DFT results

1. bare TiN(100) vs. amorphous SiO2 (4.1 OH nm⁻²), initial uptake of bis(ethylbenzene)molybdenum after the inhibitor acetylacetone (enol) (100 Pa; a layer with a one-molecule gap in each cell wherever it stays), precursor supplied at 10 Pa: transition-state theory on optB88-vdW//r2SCAN+rVV10 (no better than guessing on published processes) (remark: r2SCAN+rVV10 missed its lab check on sticking probabilities; first steps on ideal surfaces, not a film's selectivity; one patch of a glass that a learned potential made; the limits are for a further step that takes 1 s or no time; the slab has a lower form; this approach missed its lab check on selectivity; uptake on SiO2 is rough; uptake on TiN(100) is rough) lower bound of log10 of the TiN(100)-to-SiO2 uptake-rate ratio at 150 °C -18.7, lower bound of log10 of the TiN(100)-to-SiO2 uptake-rate ratio at 250 °C -14.2, lower bound of log10 of the TiN(100)-to-SiO2 uptake-rate ratio at 350 °C -11.9, log10(r_TiN(100)/r_SiO2) upper bound (150 °C) -15.6, log10(r_TiN(100)/r_SiO2) upper bound (250 °C) -9.9, log10(r_TiN(100)/r_SiO2) upper bound (350 °C) -6.1